Task: estimate the r2SCAN+U shifted to the HSE06 gap result for BaCrAsO6 (P312).
Answer: long-wavelength refractive index 2.12, high-frequency dielectric constant 4.49, refractive index at 589 nm 2.25, optical birefringence (λ → ∞) 0.108, birefringence Δn at 589 nm 0.157 and threshold energy for direct absorption of 1 per micrometer 2.69 eV

Q: What does r2SCAN+rVV10 shifted to the HSE06 gap give for C12H18MoS6 (P-1)?
A: The long-wavelength refractive index is 2.25, the high-frequency dielectric constant is 5.08, the refractive index at 589 nm is 3.25, the optical birefringence (λ → ∞) is 0.189, the birefringence Δn at 589 nm is 1.573 and the threshold energy for direct absorption of 1 per micrometer is 1.74 eV.

Measurements on PbF2 (Pnma) find a refractive index of 1.83 (orthorhombic, powder, average index). Measurements on PbF2 (phase not stated) find an electronic permittivity of 3.08.
Task: estimate the r2SCAN shifted to the HSE06 gap result for orthorhombic PbF₂.
Answer: long-wavelength refractive index 1.86, high-frequency dielectric constant 3.47, refractive index at 589 nm 1.90, optical birefringence (λ → ∞) 0.015, birefringence Δn at 589 nm 0.017 and Abbe's number 35

Task: estimate the r2SCAN+U shifted to the HSE06 gap result for Tl₂CuNiCl₆ (I4/mmm).
Answer: long-wavelength refractive index 2.24, high-frequency dielectric constant 5.02, refractive index at 589 nm 3.07, optical birefringence (λ → ∞) 0.236, birefringence Δn at 589 nm 1.047 and threshold energy for direct absorption of 1 per micrometer 2.05 eV

Q: What does r2SCAN+U shifted to the HSE06 gap give for Zn2MnNpO6 (R-3)?
A: The long-wavelength refractive index is 2.55, the high-frequency dielectric constant is 6.48, the refractive index at 589 nm is 3.08, the optical birefringence (λ → ∞) is 0.174, the birefringence Δn at 589 nm is 0.843 and the threshold energy for direct absorption of 1 per micrometer is 1.79 eV.

Task: estimate the r2SCAN+rVV10 shifted to the HSE06 gap result for Cs₃AcU₂Te₆ (C2/m).
Answer: long-wavelength refractive index 2.42, high-frequency dielectric constant 5.86, refractive index at 589 nm 2.25, optical birefringence (λ → ∞) 0.196, birefringence Δn at 589 nm 0.112 and threshold energy for direct absorption of 1 per micrometer 1.35 eV

Task: estimate the r2SCAN+rVV10 shifted to the HSE06 gap result for Ag2SnTe2S (Cmc21).
Answer: long-wavelength refractive index 3.25, high-frequency dielectric constant 10.6, refractive index at 589 nm 3.13, optical birefringence (λ → ∞) 0.111, birefringence Δn at 589 nm 0.341 and threshold energy for direct absorption of 1 per micrometer 0.74 eV

Q: What does r2SCAN+rVV10 shifted to the HSE06 gap give for SrPuBr4 (R-3m)?
A: The long-wavelength refractive index is 2.06, the high-frequency dielectric constant is 4.26, the refractive index at 589 nm is 2.24, the optical birefringence (λ → ∞) is 0.107, the birefringence Δn at 589 nm is 0.140 and the threshold energy for direct absorption of 1 per micrometer is 1.54 eV.

Task: estimate the r2SCAN+U shifted to the HSE06 gap result for Pb2BiFeO6 (C2/m).
Answer: long-wavelength refractive index 2.62, high-frequency dielectric constant 6.87, refractive index at 589 nm 2.94, optical birefringence (λ → ∞) 0.119, birefringence Δn at 589 nm 0.247 and threshold energy for direct absorption of 1 per micrometer 2.17 eV

Q: What does r2SCAN shifted to the HSE06 gap give for CuTa₂(P₂O₇)₃ (P2₁/c)?
A: The long-wavelength refractive index is 1.64, the high-frequency dielectric constant is 2.69, the refractive index at 589 nm is 1.66, the optical birefringence (λ → ∞) is 0.034, the birefringence Δn at 589 nm is 0.037 and the Abbe's number is 60.

Task: estimate the r2SCAN+rVV10 shifted to the HSE06 gap result for 6H hexagonal perovskite RbMgCl₃.
Answer: long-wavelength refractive index 1.67, high-frequency dielectric constant 2.81, refractive index at 589 nm 1.69, optical birefringence (λ → ∞) 0.002, birefringence Δn at 589 nm 0.002 and Abbe's number 52

Task: estimate the r2SCAN shifted to the HSE06 gap result for LuCu₃S₃ (R3̄).
Answer: long-wavelength refractive index 2.80, high-frequency dielectric constant 7.86, refractive index at 589 nm 3.07, optical birefringence (λ → ∞) 0.110, birefringence Δn at 589 nm 0.172 and threshold energy for direct absorption of 1 per micrometer 2.68 eV

Q: What does r2SCAN shifted to the HSE06 gap give for NaF₂ (Immm)?
A: The long-wavelength refractive index is 1.69, the high-frequency dielectric constant is 2.85, the refractive index at 589 nm is 1.80, the optical birefringence (λ → ∞) is 0.997, the birefringence Δn at 589 nm is 1.239 and the threshold energy for direct absorption of 1 per micrometer is 4.01 eV.

Task: estimate the r2SCAN+U shifted to the HSE06 gap result for Mn₃OF₅ (P1).
Answer: long-wavelength refractive index 1.89, high-frequency dielectric constant 3.56, refractive index at 589 nm 2.28, optical birefringence (λ → ∞) 0.260, birefringence Δn at 589 nm 1.210 and threshold energy for direct absorption of 1 per micrometer 1.77 eV

Task: estimate the r2SCAN shifted to the HSE06 gap result for RbTa(PO₄)₂ (P3̄).
Answer: long-wavelength refractive index 1.67, high-frequency dielectric constant 2.79, refractive index at 589 nm 1.70, optical birefringence (λ → ∞) 0.014, birefringence Δn at 589 nm 0.014 and Abbe's number 37

Q: What does r2SCAN+rVV10 shifted to the HSE06 gap give for C₈H₆ClNO₃ (P4₃)?
A: The long-wavelength refractive index is 1.66, the high-frequency dielectric constant is 2.76, the refractive index at 589 nm is 1.68, the optical birefringence (λ → ∞) is 0.000, the birefringence Δn at 589 nm is 0.001 and the Abbe's number is 45.

Q: What does r2SCAN shifted to the HSE06 gap give for LaNbRh₂Sb₂ (Pmn2₁)?
A: The long-wavelength refractive index is 4.18, the high-frequency dielectric constant is 17.5, the refractive index at 589 nm is 5.31, the optical birefringence (λ → ∞) is 0.115, the birefringence Δn at 589 nm is 0.227 and the threshold energy for direct absorption of 1 per micrometer is 1.29 eV.

Q: What does r2SCAN+rVV10 shifted to the HSE06 gap give for zero-dimensional perovskite Cs₄SnBr₆?
A: The long-wavelength refractive index is 1.83, the high-frequency dielectric constant is 3.34, the refractive index at 589 nm is 1.89, the optical birefringence (λ → ∞) is 0.010, the birefringence Δn at 589 nm is 0.011 and the Abbe's number is 18.

Q: What does r2SCAN+rVV10 shifted to the HSE06 gap give for NaPuSnBr₆ (P3̄1c)?
A: The long-wavelength refractive index is 1.94, the high-frequency dielectric constant is 3.76, the refractive index at 589 nm is 2.00, the optical birefringence (λ → ∞) is 0.021, the birefringence Δn at 589 nm is 0.021 and the Abbe's number is 21.

Q: What does r2SCAN+rVV10 shifted to the HSE06 gap give for EuZnCl4 (I41/a)?
A: The long-wavelength refractive index is 1.78, the high-frequency dielectric constant is 3.17, the refractive index at 589 nm is 1.81, the optical birefringence (λ → ∞) is 0.015, the birefringence Δn at 589 nm is 0.018 and the Abbe's number is 29.

Task: estimate the r2SCAN shifted to the HSE06 gap result for KNaRuF₆ (P3̄1c).
Answer: long-wavelength refractive index 1.47, high-frequency dielectric constant 2.17, refractive index at 589 nm 1.49, optical birefringence (λ → ∞) 0.017, birefringence Δn at 589 nm 0.022 and threshold energy for direct absorption of 1 per micrometer 2.57 eV

Task: estimate the r2SCAN shifted to the HSE06 gap result for Na₂OsO₅ (Cc).
Answer: long-wavelength refractive index 2.12, high-frequency dielectric constant 4.51, refractive index at 589 nm 2.26, optical birefringence (λ → ∞) 0.200, birefringence Δn at 589 nm 0.255 and Abbe's number 10

Task: estimate the r2SCAN shifted to the HSE06 gap result for KRhGeO₄ (Imma).
Answer: long-wavelength refractive index 2.15, high-frequency dielectric constant 4.62, refractive index at 589 nm 2.23, optical birefringence (λ → ∞) 0.313, birefringence Δn at 589 nm 0.389 and Abbe's number 17

Task: estimate the r2SCAN+rVV10 shifted to the HSE06 gap result for Rb2B2S5 (Pnma).
Answer: long-wavelength refractive index 1.91, high-frequency dielectric constant 3.64, refractive index at 589 nm 1.97, optical birefringence (λ → ∞) 0.400, birefringence Δn at 589 nm 0.461 and Abbe's number 19

Task: estimate the r2SCAN shifted to the HSE06 gap result for Pr₂ZnGeO₆ (R3̄).
Answer: long-wavelength refractive index 2.05, high-frequency dielectric constant 4.19, refractive index at 589 nm 2.08, optical birefringence (λ → ∞) 0.057, birefringence Δn at 589 nm 0.059 and Abbe's number 45

Task: estimate the r2SCAN+rVV10 shifted to the HSE06 gap result for PtS₂ (R3̄m).
Answer: long-wavelength refractive index 3.53, high-frequency dielectric constant 12.5, refractive index at 589 nm 4.75, optical birefringence (λ → ∞) 0.585, birefringence Δn at 589 nm 0.974 and threshold energy for direct absorption of 1 per micrometer 1.82 eV

Q: What does r2SCAN shifted to the HSE06 gap give for Li₄DyHo₃S₈ (R3̄m)?
A: The long-wavelength refractive index is 2.33, the high-frequency dielectric constant is 5.42, the refractive index at 589 nm is 2.44, the optical birefringence (λ → ∞) is 0.097, the birefringence Δn at 589 nm is 0.119 and the Abbe's number is 15.

Task: estimate the r2SCAN+rVV10 shifted to the HSE06 gap result for CaSb2Te4 (R-3m).
Answer: long-wavelength refractive index 4.20, high-frequency dielectric constant 17.6, refractive index at 589 nm 4.97, optical birefringence (λ → ∞) 0.345, birefringence Δn at 589 nm 0.333 and threshold energy for direct absorption of 1 per micrometer 1.08 eV

Q: What does r2SCAN+rVV10 shifted to the HSE06 gap give for ordered Cs₀.₂₅Rb₀.₇₅H (I4/mmm)?
A: The long-wavelength refractive index is 1.64, the high-frequency dielectric constant is 2.69, the refractive index at 589 nm is 1.69, the optical birefringence (λ → ∞) is 0.002, the birefringence Δn at 589 nm is 0.002 and the Abbe's number is 16.

Task: estimate the r2SCAN shifted to the HSE06 gap result for NaHg₂AlF₈ (C2/m).
Answer: long-wavelength refractive index 1.54, high-frequency dielectric constant 2.37, refractive index at 589 nm 1.56, optical birefringence (λ → ∞) 0.048, birefringence Δn at 589 nm 0.051 and Abbe's number 46

Task: estimate the r2SCAN shifted to the HSE06 gap result for Rb₂KPaF₈ (I4̄m2).
Answer: long-wavelength refractive index 1.48, high-frequency dielectric constant 2.18, refractive index at 589 nm 1.49, optical birefringence (λ → ∞) 0.000, birefringence Δn at 589 nm 0.000 and Abbe's number 65

Q: What does r2SCAN+U shifted to the HSE06 gap give for Na₂Ni₂FeO₆ (C2/m)?
A: The long-wavelength refractive index is 2.30, the high-frequency dielectric constant is 5.28, the refractive index at 589 nm is 2.52, the optical birefringence (λ → ∞) is 0.654, the birefringence Δn at 589 nm is 0.837 and the threshold energy for direct absorption of 1 per micrometer is 2.31 eV.